reaction IrCp(CO)2* → Ir(CO)2* + (Cp)* on Ir(111) precovered with 7.4 O per nm², supercell area of 1.61 nm² | RPBE//rev-vdW-DF2 (remark: the barrier may be far too high, as the path may not begin at the reactant's lowest pose; DFT didn't follow the whole path) | activation barrier from the adsorbed reactant 1.66 eV | energy of the transition state relative to the gas-phase reactant 1.40 eV
otherwise H-terminated Si(001)-(2×1), reaction Ga(CH3)2* + H* → GaCH3* + CH4(g) (elimination from an adsorbed fragment; the group's CH3 leaves with the other site's H) at the two atoms of one dimer (Ge-Ga(CH3)2 and Ge-H), cell area 2.36 nm² | HSE06-D3(BJ)//r2SCAN+rVV10 with a CCSD(T) cluster correction (remark: not checked against measurements) | activation barrier 2.01 eV | reverse barrier (from the adsorbed products) 1.45 eV
gaseous AsCl2(hmds), name: (bis(trimethylsilyl)amino)dichloroarsine | G0W0@ωB97X-D3(BJ)//ωB97X-D3(BJ) | binding energy of occupied level 1 (counted from the highest, with levels of like energy grouped) 9.6 eV | binding energy of occupied level 2 (counted from the highest, with levels of like energy grouped) 9.8 eV | binding energy of occupied level 3 (counted from the highest, with levels of like energy grouped) 11.0 eV | binding energy of occupied level 4 (counted from the highest, with levels of like energy grouped) 11.0 eV | binding energy of occupied level 5 (counted from the highest, with levels of like energy grouped) 11.1 eV | binding energy of occupied level 6 (counted from the highest, with levels of like energy grouped) 11.5 eV
Ru (P63/mmc), Rh migration by the vacancy mechanism, on Ru's site, paired with a vacancy of Ru | r²SCAN (remark: not checked against measurements) | migration barrier (within the (001) plane) 2.35 eV | upper bound on the migration barrier (in all three dimensions) 2.36 eV | top of the highest hop in which the guest moves (above the lowest guest-vacancy pair) 2.21 eV | solute-vacancy binding energy (positive if they attract) 0.12 eV
Si-N bond-breaking reaction in wet etching of silicon nitride (modeled as a Si(NH2)2(OH)-NH2 cluster) by aqueous HF2⁻ with NH4⁺, 3 extra explicit H2O, [preassociated etchant] = 1 M, associative mechanism | ωB97M-V/SMD//B3LYP-D4 (remark: this method missed its lab check) | Gibbs energy of the reactant complex relative to the separated reactants (25 °C) -4.0 kJ/mol | Gibbs energy of the first transition state relative to the separated reactants (Si-F forms, 25 °C) 17.1 kJ/mol | Gibbs energy of the intermediate relative to the separated reactants (adduct, 25 °C) -36.3 kJ/mol | Gibbs energy of the second transition state relative to the separated reactants (Si-N breaks, 25 °C) -18.2 kJ/mol | Gibbs energy of the product complex relative to the separated reactants (25 °C) -105.9 kJ/mol
amorphous InGaZnO4, O atom (neighbours In at 2.06 Å (which has 4 O), In at 2.07 Å (4 O), In at 2.17 Å (6 O); 2.48 Å from the defect) at an O vacancy (charge +2; the missing O was bonded to 3 In; nearest metals In at 2.1 Å, In at 2.2 Å, In at 2.4 Å, Ga at 3.2 Å and In at 3.3 Å), 1 eV broadening, energy scale calibrated to ZnO's measured peak | LAK with a full core hole on r2SCAN geometries (remark: such values missed their lab check; a learned potential made the glass) | onset of the O K-edge absorption (where the cross-section reaches 0.25 Mb) 531.12 eV | centroid of the O K-edge absorption (over 528 to 548 eV) 537.93 eV | peak energy of the O K-edge absorption (1st of 2 peaks) 532.3 eV | peak energy of the O K-edge absorption (2nd of 2 peaks) 535.7 eV
rutile titanium dioxide, point defect Cu_Ti, total magnetization (μB): 5 for q = +2, 4 for q = +1, metastable minimum for q = +1 | DD-r2SCAN (remark: the same atoms are lower as another defect; depends on the cell's size; from an extrapolated curve; such barriers missed their lab check, and real ones can be far lower) | classical capture barrier from the configuration-coordinate curves (electron capture at charge +2) 0.99 eV | Marcus capture barrier (electron capture at charge +2) 0.85 eV
β-Si3N4(0001) with 6.0 OH and 6.0 NH per nm², etch step (*N)SiF3 + HF(g) → *NH + SiF4(g) (HF breaking the last Si-N back bond, with a neighbouring group of the surface as the proton's relay; once the site has reacted with 2 HF), 1.50 nm² cell | transition-state theory on HSE06-D3(BJ)//r2SCAN+rVV10 with a CCSD(T) cluster correction (remark: r2SCAN+rVV10 missed its lab check on barriers; a lower path may exist; the surface is metastable, as it has a lower form) | log10 of the rate of crossing the barrier in s⁻¹ (from the gas at 1 Torr, per free site, 25 °C) -27.0 | log10 of the rate of crossing the barrier in s⁻¹ (from the gas at 1 Torr, per free site, 250 °C) -14.5 | log10 of the rate of crossing the barrier in s⁻¹ (from the gas at 1 Torr, per free site, 600 °C) -7.9 | log10 of the rate constant of crossing the barrier in s⁻¹ (from the adsorbed state, 25 °C) -25.1 | log10 of the rate constant of crossing the barrier in s⁻¹ (from the adsorbed state, 250 °C) -9.1 | log10 of the rate constant of crossing the barrier in s⁻¹ (from the adsorbed state, 600 °C) -0.7
alpha-aluminum oxide, nearest-neighbor Vac_Al–Ca_Al pair, q = -2 | r²SCAN (remark: such values missed their lab check) | initial-state O 1s binding-energy shift from the perfect crystal (one atom 2.7 Å from the defect's centre, the higher in value of 2 sorts there) -0.82 eV | initial-state O 1s binding-energy shift from the perfect crystal (one atom 2.8 Å from the defect's centre) 1.93 eV | initial-state O 1s binding-energy shift from the perfect crystal (one atom 3.2 Å from the defect's centre, the lower in value of 2 sorts there) -1.44 eV | initial-state O 1s binding-energy shift from the perfect crystal (one atom 3.2 Å from the defect's centre, the higher in value of 2 sorts there) 2.04 eV | initial-state O 1s binding-energy shift from the perfect crystal (one atom 4.0 Å from the defect's centre) -1.37 eV | initial-state O 1s binding-energy shift from the perfect crystal (one atom 4.1 Å from the defect's centre) -1.93 eV
amorphous mixed oxide of indium, gallium and zinc in the atomic proportions 4:1:1, O atom (bonded to 3 In and 1 Zn; 3.66 Å from the defect) at an O vacancy (charge 0; the missing O was bonded to 4 In; nearest metals In at 1.8 Å, In at 2.1 Å, In at 2.2 Å, In at 2.8 Å and In at 3.5 Å) | LAK on r2SCAN geometries (remark: such values missed their lab check; a learned potential made the glass; includes a lasting rearrangement of the glass) | quadrupole coupling C_Q of ¹⁷O -3.35 MHz
A-type lanthana, vanadium-for-La substitution, total spin moment of 0 μB in the +2 charge state and 1 μB in the +1 charge state | HSE06 (remark: such energies were too low in their lab check) | vertical emission energy if radiative (electron capture at charge +2) 1.31 eV | vertical photoionization energy (electron release from charge +1) 4.12 eV
hydroxylated α-cristobalite SiO2(101) with 4.9 single silanols per nm², reaction O-H* + O-ZrCl3* → (O)2ZrCl2* + HCl (later ligand exchange; following O-H* + ZrCl4 → O-ZrCl3* + HCl; the grafted Zr is bonded to one O and one OH of the surface), 1.63 nm² supercell | transition-state theory on r2SCAN+rVV10 (remark: this method missed its lab check on barriers; the products lie above the transition state) | log10 of the rate constant of crossing the barrier in s⁻¹ (100 °C) 5.6 | log10 of the rate constant of crossing the barrier in s⁻¹ (200 °C) 7.2 | log10 of the rate constant of crossing the barrier in s⁻¹ (300 °C) 8.2 | log10 of the rate constant of crossing the barrier in s⁻¹ (400 °C) 8.9
reaction SiH3CH3* → CH3* + SiH3* on Si-terminated C54-TiSi2(111) precovered with 10.3 CH3 per nm², supercell area of 1.36 nm² | harmonic transition-state theory on RPBE//rev-vdW-DF2 (remark: the surface itself rearranges; the layer rearranges into a lower form than its reference; the layer has a lower arrangement that the search missed; counts from the reactant's rearranged layer; may include a further rebuilding of the surface; the barrier may be too low, as DFT didn't follow the whole path; the reactant is unbound in this method, so this means little) | log10 of the forward rate constant in s⁻¹ (200 °C) -22.4 | log10 of the forward rate constant in s⁻¹ (300 °C) -16.3 | log10 of the forward rate constant in s⁻¹ (400 °C) -11.9
monoclinic zirconium dioxide, nearest-neighbor Y_Zr–F_O pair, charge +1, spin 1/2, on the O site with 3 Zr at a mean 2.09 Å, about C1 symmetry, nucleus: O with 3 Zr at 2.05 to 2.18 Å, 2.82 Å from the atom with the most spin | DD-PBE0 on HSE06 geometries | isotropic ¹⁷O hyperfine coupling a -7.07 MHz | axial ¹⁷O hyperfine coupling b (A∥ = a + 2b) -8.18 MHz | quadrupole coupling eQVzz/h of ¹⁷O -1.18 MHz | net spin on the atom (in its Voronoi cell) 0.047 electrons
gaseous RuI2(CO)3, name: tricarbonyldiiodoruthenium | binary-encounter-Bethe (BEB) theory on G0W0 levels//ωB97X-D3(BJ) (remark: not checked against measurements) | peak total electron-impact ionization cross section 24.9 Å² | electron energy at the peak of the ionization cross section 69 eV
Ge(111) terminated with one F per outermost Ge atom, etch step (*Ge)3GeF + MeOH(g) → (*Ge)3Ge(OCH3) + HF(g) (MeOH replacing F), 1.25 nm² supercell | transition-state theory on ωB97M-V//r2SCAN+rVV10 with a CCSD(T) cluster correction (remark: r2SCAN+rVV10 missed its lab check on barriers) | log10 of the rate of crossing the barrier in s⁻¹ (from the gas at 1 Torr, per free site, 25 °C) 1.7 | log10 of the rate of crossing the barrier in s⁻¹ (from the gas at 1 Torr, per free site, 250 °C) 1.3 | log10 of the rate of crossing the barrier in s⁻¹ (from the gas at 1 Torr, per free site, 600 °C) 1.2 | log10 of the rate constant of crossing the barrier in s⁻¹ (from the adsorbed state, 25 °C) 3.4 | log10 of the rate constant of crossing the barrier in s⁻¹ (from the adsorbed state, 250 °C) 7.3 | log10 of the rate constant of crossing the barrier in s⁻¹ (from the adsorbed state, 600 °C) 9.4
V_O defect in amorphous In-Ga oxide, In/Ga = 1/2, 180-atom supercell, sample 3 | HISS (remark: a learned potential made the glass; not checked against measurements) | transition level below conduction band (+2/0, between each charge's most stable site) 0.09 eV
polar orthorhombic (Pca21) ZrO2 with Se on 6.25% of the anion sites, stress: 0, cell: Zr32O60Se4, polarization switching: homogeneous, path: via tetragonal | r²SCAN (remark: not checked against measurements; the tetragonal structure is no minimum here, so the path may pass by others) | switching barrier 174.9 meV per formula unit | energy of the reversed state relative to the start, with the dopants left in place -0.1 meV per formula unit | spontaneous polarization (half the charge switched along c) 58.7 μC/cm²
Mo-doped MgZnO2 (Pmc2₁) with 3.12% of the Zn sites replaced by Mo (6.6×10²⁰ cm⁻³), ordered alloy, periodic array of neutral dopants, at the undoped r2SCAN lattice, site symmetry 1, no spin-orbit coupling | LAK on r2SCAN geometries (remark: not checked against measurements; another form is close in energy, and other methods may prefer it) | theoretical mean energy of the second-lowest majority-spin Mo d level in the gap (above the valence band edge) 2.56 eV | theoretical bottom of the second-lowest majority-spin Mo d level in the gap (above the valence band edge) 2.53 eV | theoretical top of the second-lowest majority-spin Mo d level in the gap (above the valence band edge) 2.57 eV | filling of the second-lowest majority-spin Mo d level in the gap 100 % | share on Mo of the second-lowest majority-spin Mo d level in the gap 69 %
HZO (Pc), point defect S_O, O position, neighbour shell 2 Hf + 2 Zr averaging 2.19 Å, spin moment 1 μB at q = +5, 0 μB at q = +4, metastable at q = +5 | HSE06 (remark: it has rearranged away from the named sites; one charge is never the lowest (negative U); an unsure charge correction; a lower structure may be missing; such values missed their lab check) | relaxation energy (charge +5, from the geometry of charge +4) 0.88 eV | Huang Rhys factor (charge +5, from the geometry of charge +4) 24 | effective phonon energy (charge +5, along the +5/+4 configuration coordinate) 28 meV | relaxation energy (charge +4, from the geometry of charge +5) 1.13 eV | Huang Rhys factor (charge +4, from the geometry of charge +5) 31 | effective phonon energy (charge +4, along the +5/+4 configuration coordinate) 31 meV
clean Si(111)-2×2 with adatoms, band of the scissor of AsH2 bonded to Si (one mode per cell) at the reacting site after the step AsH3(g) → AsH2* + H* (at an adatom and the nearest rest atom (bare Si and bare Si)), 1.5 nm² cell | GGA-PBEsol (remark: not checked against measurements; the product may have lower forms) | infrared intensity (per cell, field normal to the surface) 1.6 km/mol
a-HfO2 (6.7 F/nm²), intact adsorbed SiMe3(NHSiMe3), 0.84 nm⁻² coverage | r2SCAN on r2SCAN+rVV10 geometries (remark: one small patch, and a learned potential made the glass; the surface is metastable, as it has a lower form) | shift of the vacuum level by the adsorbate (relative to the adsorbate-free surface) -0.88 eV
4H-silicon carbide, vanadium-for-Si substitution paired with a C-on-Si antisite defect, 4H, q = +1, Si site with 4 C at 1.88–1.89 Å and Si site with 4 C at 1.89–1.90 Å | r²SCAN | Bader charge of C (one atom 1.0 Å from the defect's centre) -1.65 e | Bader charge of C (one atom 1.5 Å from the defect's centre) 0.10 e | Bader charge of C (mean over 2 atoms 2.3 Å from the defect's centre) -2.00 e | Bader charge of C (mean over 2 atoms 2.5 Å from the defect's centre) -2.32 e | Bader charge of Si (mean over 2 atoms 2.6 Å from the defect's centre) 2.70 e | Bader charge of C (one atom 3.0 Å from the defect's centre) -1.98 e
In3AlAs4 (P-43m), point defect K_i, ordered alloy | r2SCAN+rVV10 with HSE06 band edges (remark: a lower state may be missing) | highest stable charge 1 e | lowest stable charge 0.00 e
bare GaAs(111)A(2×2) slab, neutral N atom on As's site, 1.66 nm² supercell | HSE06-D3(BJ)//r2SCAN+rVV10 (remark: r2SCAN+rVV10 missed its lab check) | segregation energy from the sixth atomic layer to the second atomic layer (a fourfold site) (negative if favourable) 0.12 eV | segregation energy from the sixth atomic layer to the second atomic layer (a threefold site) (negative if favourable) -0.40 eV | segregation energy from the sixth atomic layer to the fourth atomic layer (negative if favourable) 0.15 eV
SiO2 on unstrained Si0.75Ge0.25(001), O atom (bonded to 2 Si at 1.62 to 1.68 Å with an angle of 116°; 3.0 Å from the defect's centre; 0.4 Å into the amorphous SiO2 from the interface) at a Ge dangling bond (backed by two Si and one Ge) (charge 0; spin moment 1 μB; 1.4 Å into the Si0.75Ge0.25 from the interface) in a stack | PBEsol ΔSCF on HSE06 geometries (remark: atoms' shifts narrowly missed their lab check; one small model of the interface; the alloy is an ordered stand-in) | initial-state part of the O 1s shift (relative to the mean line inside the amorphous SiO2 without the defect) -0.13 eV | final-state (screening) part of the O 1s shift (relative to the mean line inside the amorphous SiO2 without the defect) -1.26 eV
Si dangling bond (backed by two C and one N) with added NH2 near the interface of nitrided SiO2 on 4H-SiC(11-20), 4H-SiC side, 0.7 Å from interface no. 1 | r²SCAN (remark: one site in one model; the site was built around H, so may be tight; a lower structure may be missing; its depth differs with its charge; not checked against measurements) | passivation reaction energy (negative if exothermic) exchanging atoms with N2 molecules and H2 molecules (Fermi level at mid-gap of 4H-SiC) -3.06 eV | passivation reaction energy (negative if exothermic) from NH3, releasing 1/2 H2 (Fermi level at mid-gap of 4H-SiC) -2.07 eV
clean Pt(111), ordered monolayer of the phosphonic acid C2H7O3P (R-PO(OH)2 → RPO3H* + ½ H2, R = ethyl), areal density 3.75 nm⁻², 1-molecule supercell | optB88-vdW on rev-vdW-DF2 geometries (remark: not checked against measurements) | reaction energy per molecule (from the uncoated surface and the gas, negative if favourable) -1.15 eV
Ta4N5 (I4/m), interstitial Sn | r²SCAN (remark: not checked against measurements) | solution energy (against bulk Sn) 5.37 eV
the gas-phase dissociative electron attachment e⁻ + NbF5(NHMe2) → NbF4(NHMe2)⁻ + F | ωB97M-V//ωB97X-D3(BJ) (remark: not checked against measurements; a ground state's spin is unsure) | thermochemical threshold energy at 0 K 4.78 eV
the aqueous cleavage of the Si-Ge bond of Si(GeH3)(OH)2-GeH3 (a cluster model of SiGe) by F⁻, 1 further explicit water, etchant at 1 mol/L, associative path | r2SCAN-D4/SMD//B3LYP-D4 (remark: this method missed its lab check; with so few waters the separated reactants lie too high, so the etchant seems too reactive) | Gibbs energy of the reactant complex relative to the separated reactants (25 °C) -23.4 kJ/mol | Gibbs energy of the first transition state relative to the separated reactants (Si-F forms, 25 °C) 4.7 kJ/mol | Gibbs energy of the first intermediate relative to the separated reactants (adduct, 25 °C) -23.3 kJ/mol | Gibbs energy of the second transition state relative to the separated reactants (Si-Ge breaks, 25 °C) -20.7 kJ/mol | Gibbs energy of the second intermediate relative to the separated reactants (with the bond broken and a new group on the center, 25 °C) -42.4 kJ/mol | Gibbs energy of the third transition state relative to the separated reactants (H transfer, 25 °C) -36.6 kJ/mol
amorphous In-Ga-Zn oxide (In:Ga:Zn = 5:1:3), O atom (bonded to 3 In and 1 Zn; 2.84 Å from the defect) at an O vacancy holding one H (charge +1; as H on metal; the missing O was bonded to 1 In, 1 Ga and 1 Zn; nearest metals Ga at 1.7 Å, Zn at 1.8 Å, In at 2.3 Å, Zn at 3.4 Å and In at 3.5 Å) | HSE06 on r2SCAN geometries (remark: such values missed their lab check; a learned potential made the glass; the sign means little, as η is near 1) | quadrupole coupling C_Q of ¹⁷O -2.34 MHz